{"compound": "BaZnGa", "space_group": "P6_3/mmc, #194", "system": "(11-20) facet, film thickness 4.4 Å", "method": "r²SCAN+SOC", "density of states within about 0.2 eV of the Fermi level [states/eV per atom]": 1.178}
{"compound": "Ag2CuSnTe4", "space_group": "I-42m", "system": "(100) surface, 15.3 Å film", "method": "BEEF-vdW", "density of states within about 0.2 eV of the Fermi level [states/eV per atom]": 0.425}
{"compound": "Fe2Rh2Pt5", "space_group": "Fmmm, #69", "system": "(010) facet, film thickness 11.4 Å", "method": "PBEsol", "density of states within about 0.2 eV of the Fermi level [states/eV per atom]": 1.224, "spin polarisation near the Fermi level [%]": -8.30, "largest spin moment on one atom [μB]": 3.033}
{"compound": "Ti3Sb", "space_group": "I4/mcm, #140", "system": "(101) facet, film thickness 9.3 Å", "method": "HSE03", "density of states within about 0.2 eV of the Fermi level [states/eV per atom]": 0.679}
{"compound": "CaRuNiGa2", "space_group": "I-4m2, #119", "system": "(100) facet, film thickness 8.3 Å", "method": "LDA", "density of states within about 0.2 eV of the Fermi level [states/eV per atom]": 0.565}
{"compound": "TiNi4", "space_group": "I4/m", "method": "HSE06", "density of states within about 0.2 eV of the Fermi level [states/eV per atom]": 0.784}
{"compound": "Sr3AuIn3Ge2", "space_group": "P-62m, #189", "method": "PBEsol", "density of states within about 0.2 eV of the Fermi level [states/eV per atom]": 0.234, "shear modulus (Hill average) [GPa]": 36.26, "Young's modulus (Hill average) [GPa]": 88.28, "elastic constant C11 [GPa]": 91.84, "elastic constant C12 [GPa]": 30.88, "elastic constant C13 [GPa]": 29.79}
{"compound": "Sr5AgZn4", "space_group": "P4/mmm, #123", "system": "(110) facet, film thickness 10.7 Å", "method": "N12", "remark": "doubtful", "density of states within about 0.2 eV of the Fermi level [states/eV per atom]": 0.878}
{"compound": "ZrRuRhGa", "space_group": "F-43m", "system": "(110) surface, 6.6 Å film", "method": "PBEsol", "density of states within about 0.2 eV of the Fermi level [states/eV per atom]": 0.647}
{"compound": "Y2PTe", "space_group": "R-3m, #166", "system": "(11-20) facet, film thickness 8.1 Å", "method": "HSE06", "density of states within about 0.2 eV of the Fermi level [states/eV per atom]": 0.400}
{"compound": "CoCuInBi", "space_group": "Pmc21", "method": "PBEsol+SOC", "density of states within about 0.2 eV of the Fermi level [states/eV per atom]": 0.742}
{"compound": "SrAg2GeSi", "space_group": "I4mm, #107", "system": "(100) facet, film thickness 8.7 Å", "method": "HISS", "density of states within about 0.2 eV of the Fermi level [states/eV per atom]": 0.229}
{"compound": "Nb2Ir2In", "space_group": "P4/mbm, #127", "system": "(100) facet, film thickness 11.5 Å", "method": "PBEsol", "density of states within about 0.2 eV of the Fermi level [states/eV per atom]": 0.804}
{"compound": "Zr4Ru", "space_group": "I4/m, #87", "system": "(101) facet, film thickness 12.1 Å", "method": "PBEsol", "density of states within about 0.2 eV of the Fermi level [states/eV per atom]": 1.087}
{"compound": "Ta2Al3", "space_group": "Fdd2, #43", "system": "(100) facet, film thickness 9.1 Å", "method": "r²SCAN+SOC", "density of states within about 0.2 eV of the Fermi level [states/eV per atom]": 0.361}
{"compound": "Ni2Si", "space_group": "Fm-3m, #225", "system": "(111) facet, film thickness 9.1 Å", "method": "r²SCAN", "density of states within about 0.2 eV of the Fermi level [states/eV per atom]": 0.464}
{"compound": "LaPd4In2", "space_group": "I4/mmm, #139", "system": "(101) facet, film thickness 13.1 Å", "method": "r²SCAN", "density of states within about 0.2 eV of the Fermi level [states/eV per atom]": 0.451}
{"compound": "Zr2Co2Sn", "space_group": "P4/mbm", "method": "MGGAC", "density of states within about 0.2 eV of the Fermi level [states/eV per atom]": 0.733}
{"compound": "HfTiNiSi3", "space_group": "Amm2", "system": "(010) surface, 7.4 Å film", "method": "optB86b-vdW", "density of states within about 0.2 eV of the Fermi level [states/eV per atom]": 0.684}
{"compound": "Y2Rh2Au", "space_group": "P4/mbm", "method": "PBEsol", "density of states within about 0.2 eV of the Fermi level [states/eV per atom]": 0.574}
{"compound": "IrRhIn2", "space_group": "Fm-3m, #225", "method": "r²SCAN+SOC", "density of states within about 0.2 eV of the Fermi level [states/eV per atom]": 0.541, "mean Fermi velocity [10⁵ m/s]": 4.001}
{"compound": "Nb5Pd2", "space_group": "I4/mmm, #139", "system": "(100) facet, film thickness 8.2 Å", "method": "rev-vdW-DF2", "density of states within about 0.2 eV of the Fermi level [states/eV per atom]": 1.049}
{"compound": "Ta5Mo", "space_group": "P-3m1, #164", "system": "(10-10) facet, film thickness 12.0 Å", "method": "PBEsol", "density of states within about 0.2 eV of the Fermi level [states/eV per atom]": 1.267}
{"compound": "LaRhP", "space_group": "I4_1md, #109", "system": "(110) facet, film thickness 7.2 Å", "method": "PBEsol", "density of states within about 0.2 eV of the Fermi level [states/eV per atom]": 0.477}